Calculated properties

An O atom (neighbours Zn at 1.95 Å (which has 4 O), Zn at 2.05 Å (5 O), In at 2.14 Å (4 O), In at 2.27 Å (6 O); 1.93 Å from the defect) at an O vacancy (charge +2; the missing O was bonded to 1 In and 3 Zn; nearest metals Zn at 2.3 Å, In at 2.3 Å, Zn at 2.6 Å, Zn at 2.7 Å and Zn at 2.7 Å) in amorphous ternary oxide containing indium and zinc in a mole ratio of 1 to 3 was studied in LAK with a full core hole on r2SCAN geometries (remark: such values missed their lab check; a learned potential made the glass), where its change in oxygen K-edge X-ray absorption onset energy from that of the same atom without the defect equals -0.33 eV and its ΔE_centroid (O K-edge XAS, relative to the same atom without the defect) equals -0.18 eV. An O atom (neighbours Zn at 1.92 Å (which has 4 O), Zn at 2.02 Å (4 O), In at 2.16 Å (5 O), Zn at 2.16 Å (4 O); 2.25 Å from the defect) at an O vacancy (charge 0; the missing O was bonded to 3 In and 1 Zn; nearest metals In at 1.9 Å, Zn at 2.3 Å, In at 2.4 Å, In at 2.5 Å and Zn at 2.8 Å) in amorphous oxide with a metal composition of In:Ga:Zn = 2:1:3 was studied in r2SCAN with half a core hole (remark: such values missed their lab check; a learned potential made the glass; it may ionize in a larger cell), where its change in oxygen K-edge X-ray absorption onset energy from that of the same atom without the defect equals -0.36 eV and its ΔE_centroid (O K-edge XAS, relative to the same atom without the defect) equals -0.55 eV. An O atom (neighbours Zn at 1.94 Å (which has 4 O), Zn at 2.05 Å (4 O), In at 2.07 Å (5 O), Zn at 2.13 Å (4 O); 1.94 Å from the defect) at an O vacancy (charge +2; the missing O was bonded to 1 In, 1 Ga and 1 Zn; nearest metals Zn at 1.9 Å, In at 2.2 Å, Zn at 2.5 Å, Ga at 3.1 Å and Zn at 3.4 Å) in amorphous InGaZnO4 (cooled at 270 K/ps) was studied in LAK with a full core hole on r2SCAN geometries (remark: such values missed their lab check; a learned potential made the glass; includes a lasting rearrangement of the glass), where its change in oxygen K-edge X-ray absorption onset energy from that of the same atom without the defect equals 0.24 eV and its ΔE_centroid (O K-edge XAS, relative to the same atom without the defect) equals 0.56 eV. An O atom (neighbours Ga at 1.85 Å (which has 4 O), Ga at 1.90 Å (4 O), Zn at 1.94 Å (4 O); 2.88 Å from the defect) at an O vacancy (charge +2; the missing O was bonded to 1 Ga and 3 Zn; nearest metals Zn at 2.1 Å, Ga at 2.3 Å, Zn at 2.5 Å, Zn at 2.7 Å and Zn at 2.9 Å) in amorphous ternary oxide containing gallium and zinc in a mole ratio of 1 to 2 was studied in LAK with a full core hole on r2SCAN geometries (remark: such values missed their lab check; a learned potential made the glass; includes a lasting rearrangement of the glass), where its change in oxygen K-edge X-ray absorption onset energy from that of the same atom without the defect equals 0.11 eV and its ΔE_centroid (O K-edge XAS, relative to the same atom without the defect) equals -0.15 eV. Within r2SCAN with a full core hole, an O atom (neighbours Ga at 1.77 Å (which has 4 O), In at 2.13 Å (4 O), In at 2.14 Å (6 O); 2.95 Å from the defect) at an O vacancy (charge 0; the missing O was bonded to 3 Ga; nearest metals Ga at 1.5 Å, In at 2.2 Å, Ga at 2.8 Å, Ga at 2.9 Å and Ga at 3.4 Å) in amorphous ternary oxide containing indium and gallium in a mole ratio of 1 to 2 (remark: such values missed their lab check; a learned potential made the glass) is found to have a change in oxygen K-edge X-ray absorption onset energy from that of the same atom without the defect of -0.23 eV and a ΔE_centroid (O K-edge XAS, relative to the same atom without the defect) of 0.14 eV. An O atom (of a hydroxyl; neighbours Ga at 1.90 Å (which has 4 O), Ga at 2.05 Å (5 O); H at 0.984 Å; 0.98 Å from the defect) at interstitial H (charge +1; as a hydroxyl; nearest metals Ga at 2.4 Å, Ga at 2.4 Å, Ga at 2.8 Å, Zn at 3.0 Å and Ga at 3.1 Å) in amorphous oxide with a metal composition of In:Ga:Zn = 1:4:1 was studied in LAK with a full core hole on r2SCAN geometries (remark: such values missed their lab check; a learned potential made the glass), where its change in oxygen K-edge X-ray absorption onset energy from that of the same atom without the defect equals 1.85 eV and its ΔE_centroid (O K-edge XAS, relative to the same atom without the defect) equals 0.55 eV. Within r2SCAN with half a core hole, an O atom (neighbours Zn at 1.92 Å (which has 4 O), Zn at 1.92 Å (4 O), Zn at 1.96 Å (4 O), In at 2.15 Å (6 O); 2.64 Å from the defect) at an O vacancy (charge +2; the missing O was bonded to 1 Ga and 2 Zn; nearest metals Zn at 2.3 Å, Zn at 2.4 Å, Ga at 2.5 Å, Zn at 2.9 Å and Ga at 3.0 Å) in amorphous oxide with a metal composition of In:Ga:Zn = 1:3:6 (remark: such values missed their lab check; a learned potential made the glass) is found to have a change in oxygen K-edge X-ray absorption onset energy from that of the same atom without the defect of -0.22 eV and a ΔE_centroid (O K-edge XAS, relative to the same atom without the defect) of -0.05 eV. An O atom (neighbours Ga at 1.86 Å (which has 4 O), Ga at 1.92 Å (4 O), Ga at 1.95 Å (3 O); 2.98 Å from the defect) at an O vacancy (charge 0; the missing O was bonded to 2 Ga and 1 Zn; nearest metals Ga at 1.6 Å, Ga at 1.7 Å, Zn at 1.8 Å, Ga at 3.7 Å and Zn at 3.9 Å) in amorphous oxide with a metal composition of In:Ga:Zn = 1:3:2 was studied in r2SCAN with half a core hole (remark: such values missed their lab check; a learned potential made the glass), where its change in oxygen K-edge X-ray absorption onset energy from that of the same atom without the defect equals -0.80 eV and its ΔE_centroid (O K-edge XAS, relative to the same atom without the defect) equals -0.08 eV. Within r2SCAN with half a core hole, an O atom (neighbours Zn at 1.99 Å (which has 4 O), In at 2.10 Å (5 O), In at 2.20 Å (5 O), In at 2.38 Å (5 O); 3.97 Å from the defect) at an O vacancy (charge +2; the missing O was bonded to 4 In; nearest metals In at 2.2 Å, In at 2.2 Å, In at 2.4 Å, In at 2.4 Å and In at 3.0 Å) in amorphous ternary oxide containing indium and zinc in a mole ratio of 5 to 1 (remark: such values missed their lab check; a learned potential made the glass) is found to have a change in oxygen K-edge X-ray absorption onset energy from that of the same atom without the defect of -0.01 eV and a ΔE_centroid (O K-edge XAS, relative to the same atom without the defect) of -0.11 eV. An O atom (neighbours Zn at 1.89 Å (which has 4 O), Zn at 1.95 Å (4 O), Zn at 1.97 Å (4 O), Zn at 2.07 Å (4 O); 3.86 Å from the defect) at an O vacancy (charge 0; the missing O was bonded to 2 In and 2 Zn; nearest metals In at 1.5 Å, Zn at 2.0 Å, In at 2.5 Å, Zn at 2.5 Å and Zn at 3.3 Å) in amorphous ternary oxide containing indium and zinc in a mole ratio of 1 to 5 was studied in LAK with a full core hole on r2SCAN geometries (remark: such values missed their lab check; a learned potential made the glass; includes a lasting rearrangement of the glass), where its change in oxygen K-edge X-ray absorption onset energy from that of the same atom without the defect equals 0.45 eV and its ΔE_centroid (O K-edge XAS, relative to the same atom without the defect) equals -0.13 eV. Within LAK with a full core hole on r2SCAN geometries, the O atom (of those within 4 Å) whose 1s level changes most at an O vacancy (charge +2) in amorphous oxide with a metal composition of In:Ga:Zn = 3:2:1 (remark: such values missed their lab check; a learned potential made the glass; some sites aren't minima in HSE06; some sites include a lasting rearrangement of the glass) is found to have an average defect-induced shift in the oxygen K-edge absorption onset over 36 sites, each referenced to the same atom without the defect of -0.25 eV, an O K-edge absorption onset shift relative to the same atom without the defect, minimum over 36 sites of -1.76 eV, a displacement of the oxygen K-edge absorption threshold energy from the same atom's defect-free value, maximum over 36 sites of 0.83 eV, a standard deviation (1σ) of the O K-edge absorption onset shift over 36 sites of 0.53 eV, an O K-edge onset shift relative to the same atom without the defect, averaged over the 4 sites bonded to 2 In and 1 Ga of -0.34 eV and a site-matched ΔE0 of the O K edge onset relative to the pristine host, averaged over 5 sites bonded to 2 In, 1 Ga and 1 Zn of -0.08 eV. An O atom (neighbours Ga at 1.84 Å (which has 4 O), Ga at 1.96 Å (5 O), Zn at 2.02 Å (4 O); 1.92 Å from the defect) at an O vacancy (charge +2; the missing O was bonded to 2 Ga and 1 Zn; nearest metals Ga at 1.9 Å, Ga at 2.0 Å, Zn at 2.2 Å, Zn at 3.1 Å and Ga at 3.2 Å) in amorphous ternary oxide containing gallium and zinc in a mole ratio of 1 to 1 was studied in r2SCAN with half a core hole (remark: such values missed their lab check; a learned potential made the glass), where its change in oxygen K-edge X-ray absorption onset energy from that of the same atom without the defect equals 0.31 eV and its ΔE_centroid (O K-edge XAS, relative to the same atom without the defect) equals -0.24 eV.